Calculated properties

1. kesterite CZTS, at 4 GPa: r2SCAN electron effective mass m* 0.14 m₀